compound; system; functional; remark; result
adsorbed H2 on the Si-terminated tetragonal-phase WSi2(112) slab with a preadsorbed CH coverage of 4.8 nm⁻²; in-plane cell area 1.24 nm²; r2SCAN+rVV10//rev-vdW-DF2; "the same calculation in rev-vdW-DF2 missed its lab check on clean surfaces; the surface itself rearranges"; "adsorption energy (negative if bound) -0.08 eV; change in adsorption energy from the clean surface (positive if weaker) -0.02 eV"
GeH4 on hydroxyl-covered wurtzite ZnO(0001), bridging OH density 5.6 nm⁻²; not dissociated, surface concentration 0.92E14 cm-2; RPBE-D3//r2SCAN+rVV10; "not checked against measurements; the slab has an unscreened polarization field"; adsorption energy (negative if bound) -0.44 eV
SiBr2I2 adsorbed on Si-terminated ZrSi2(021) (axes c < a < b); -; r2SCAN+rVV10//rev-vdW-DF2; "the same calculation in rev-vdW-DF2 missed its lab check; some starts fell apart, so it may be short-lived"; "adsorption energy (negative if bound) -0.74 eV; formation energy (against HBr(g), SiH4(g), HI(g) and H2(g)) -3.67 eV"
chd adsorbed on Ru(0001) precovered with 11.8 H per nm²; 1.02 nm² cell, chd: 1,3-cyclohexadiene; rev-vdW-DF2; this method missed its lab check on clean surfaces; "adsorption energy (negative if bound) -1.74 eV; change in adsorption energy from the clean surface (positive if weaker) 0.73 eV"
CF4 adsorbed on amine-functionalized monoclinic HfO2(001) with bridging NH2 and bridging OH at 3.8 and 3.8 per nm², respectively; not dissociated, surface concentration 0.95E14 cm-2; ωB97M-V//r2SCAN+rVV10; "not checked against measurements; the surface is metastable, as it has a lower form"; adsorption energy (negative if bound) -0.30 eV
IrCp(CO)2 adsorbed on Ir(111) precovered with 1.2 (Cp) per nm²; in-plane cell area 1.61 nm²; RPBE//rev-vdW-DF2; "the same calculation in rev-vdW-DF2 missed its lab check on clean surfaces; an adsorbate's ring lies on the surface, and has nearly left its metal"; "adsorption energy (negative if bound) -1.08 eV; change in adsorption energy from the clean surface (positive if weaker) 0.28 eV"
adsorbed Cl atom on the Si-terminated (011) surface of PtSi (cell axes b < a < c) carrying 7.6 preadsorbed Pt per nm²; in-plane cell area 1.58 nm²; RPBE//rev-vdW-DF2; "the same calculation in rev-vdW-DF2 missed its lab check on clean surfaces; the surface itself rearranges; the layer has a lower arrangement that the search missed"; "adsorption energy (negative if bound) -3.17 eV; change in adsorption energy from the clean surface (positive if weaker) 0.32 eV"
RuF5 adsorbed on the Ru/Si-terminated (110) facet of RuSi with CsCl-type structure at an Cl precoverage of 6.2 per nm²; in-plane cell area 0.97 nm²; r2SCAN+rVV10//rev-vdW-DF2; "the same calculation in rev-vdW-DF2 missed its lab check on clean surfaces; the surface itself rearranges; an adsorbed state may be short-lived; the search may have missed a lower arrangement of the layer"; "adsorption energy (negative if bound) -3.13 eV; change in adsorption energy from the clean surface (positive if weaker) 1.42 eV"
SiH3(NMe2) adsorbed on β-Si3N4(0001) with 6.0 Cl and 6.0 NH per nm²; not dissociated, surface concentration 0.67E14 cm-2; rev-vdW-DF2//r2SCAN+rVV10; not checked against measurements; adsorption energy (negative if bound) -0.30 eV
chd adsorbed on Si/Ti-terminated Ti5Si3(0001); chd: 1,3-cyclohexadiene; r2SCAN+rVV10//rev-vdW-DF2; "the same calculation in rev-vdW-DF2 missed its lab check; run without spin, with rev-vdW-DF2's change with spin added; the program warned about an electronic state"; "adsorption energy (negative if bound) -2.68 eV; formation energy (against CH4(g) and H2(g)) 4.72 eV"
NH2 adsorbed on Ge(111)-(1×1)-H with monolayer H termination of the top Ge atoms; not dissociated, surface concentration 0.80E14 cm-2; rev-vdW-DF2//r2SCAN+rVV10; "not checked against measurements; at best metastable, as a reacted form is lower in r2SCAN+rVV10; a bond of the surface opens"; adsorption energy (negative if bound) -1.01 eV
SiMe3(NMe2) adsorbed on bare monoclinic ZrO2(001); not dissociated, surface concentration 0.93E14 cm-2; rev-vdW-DF2//r2SCAN+rVV10; "not checked against measurements; the surface is metastable, as it has a lower form; a bond of the surface opens"; adsorption energy (negative if bound) -1.44 eV
AlCpI2 adsorbed on Al/Cu-terminated η2-CuAl(001) (axes b < c < a); -; rev-vdW-DF2; "this method missed its lab check; an adsorbate's ring lies on the surface, and has nearly left its metal"; "adsorption energy (negative if bound) -2.68 eV; formation energy (against Al(s), CH4(g), HI(g) and H2(g)) 1.20 eV"
Al(CH3CH(CH2)CH3)3 adsorbed on Al-terminated RuAl(100) precovered with 1.9 CH3CH(CH2)CH3 per nm²; in-plane cell area 1.61 nm²; r2SCAN+rVV10//rev-vdW-DF2; the same calculation in rev-vdW-DF2 missed its lab check on clean surfaces; "adsorption energy (negative if bound) -1.88 eV; change in adsorption energy from the clean surface (positive if weaker) -0.05 eV"
adsorbed Al(C2H5)F2 on Al-terminated NiAl(100); -; RPBE//rev-vdW-DF2; the same calculation in rev-vdW-DF2 missed its lab check; "adsorption energy (negative if bound) -1.83 eV; formation energy (against Al(s), CH4(g), HF(g) and H2(g)) -2.77 eV"
Mo(CO)6 on the GaN(0001) surface with 3/4 ML OH and 1/4 ML H2O on the top Ga atoms; not dissociated, surface concentration 0.95E14 cm-2; rev-vdW-DF2//r2SCAN+rVV10; "not checked against measurements; the slab has an unscreened polarization field; the surface is metastable, as it has a lower form"; adsorption energy (negative if bound) -0.31 eV
adsorbed HI on Rh(111) with preadsorbed Cl at 6.0 atoms/nm²; in-plane cell area 1.01 nm²; r2SCAN+rVV10//rev-vdW-DF2; "the same calculation in rev-vdW-DF2 missed its lab check on clean surfaces; the slab's lower magnetic state isn't used"; adsorption energy (negative if bound) -0.94 eV
SiH3N(CH3)2 adsorbate on the NiSi(111) slab with mixed Ni–Si termination and a pre-existing Cl adlayer of 6.9 atoms/nm²; in-plane cell area 1.16 nm²; RPBE//rev-vdW-DF2; the same calculation in rev-vdW-DF2 missed its lab check on clean surfaces; adsorption energy (negative if bound) 0.35 eV
adsorbed Mo(CH2CHCHCH2)3 on Mo(110) with preadsorbed H at 11.4 atoms/nm²; in-plane cell area 1.75 nm²; RPBE//rev-vdW-DF2; the same calculation in rev-vdW-DF2 missed its lab check on clean surfaces; adsorption energy (negative if bound) 0.12 eV
atomic Cl adsorbed on Co/Si-terminated CoSi(100) precovered with 0.6 iPr-dad per nm²; 1.56 nm² cell, iPr-dad: 1,4-diisopropyl-1,4-diazabutadiene; rev-vdW-DF2; this method missed its lab check on clean surfaces; adsorption energy (negative if bound) -3.61 eV
adsorbed Si3H8 on Si-terminated TaSi2(10-12) carrying 15.7 pre-adsorbed F per nm²; in-plane cell area 1.53 nm²; optB88-vdW//rev-vdW-DF2; "the same calculation in rev-vdW-DF2 missed its lab check on clean surfaces; the surface itself rearranges; the layer rearranges into a lower form than its reference; an adsorbed state may be short-lived; it may split as it lands; the layer has a lower arrangement that the search missed; the search may have missed a lower arrangement of the layer; may include a further rebuilding of the surface"; adsorption energy (negative if bound) -0.64 eV
adsorbed SiH4 on Si-terminated NbSi2(10-12) carrying 16.3 pre-adsorbed F per nm²; in-plane cell area 1.53 nm²; rev-vdW-DF2; "this method missed its lab check on clean surfaces; the surface itself rearranges; it may split as it lands; the layer has a lower arrangement that the search missed; may include a further rebuilding of the surface"; adsorption energy (negative if bound) -0.22 eV
SiH3CH3 adsorbed on the Si-terminated (111) face of C54-type TiSi2 after preadsorption of 5.9 I atoms per nm²; in-plane cell area 1.36 nm²; r2SCAN+rVV10//rev-vdW-DF2; "the same calculation in rev-vdW-DF2 missed its lab check on clean surfaces; the layer has a lower arrangement that the search missed"; adsorption energy (negative if bound) -0.29 eV
H2O adsorbed on Al-terminated Ni2Al3(10-11); -; r2SCAN+rVV10//rev-vdW-DF2; the same calculation in rev-vdW-DF2 missed its lab check; adsorption energy (negative if bound) -0.85 eV